Simulation summary

With DFT-r2SCAN, we obtain for a pair made of the N vacancy and a C dopant on a N site (V_N–C_N) in beta-Si3N4 (first N site 3-coordinate by Si, mean 1.73 Å, second N site 3-coordinate by Si, mean 1.74 Å, spin-only moments 0 μB (charge 0) and 1 μB (charge -1)) (remark: such values missed their lab check) an emission linewidth at 0 K for hole capture by the -1 charge state of 0.46 eV.
Calculations on Hg on Ti's site in tetragonal SrTiO3 (I4/mcm) (net spin 1 μB at charge -1 and 0 μB at charge -2) with DFT-r2SCAN (remark: one charge is never the lowest (negative U); depends on the cell's size; may include a distortion of the host itself; such values missed their lab check) yield an emission bandwidth at 0 K for electron capture by a center of charge -1 of 0.42 eV.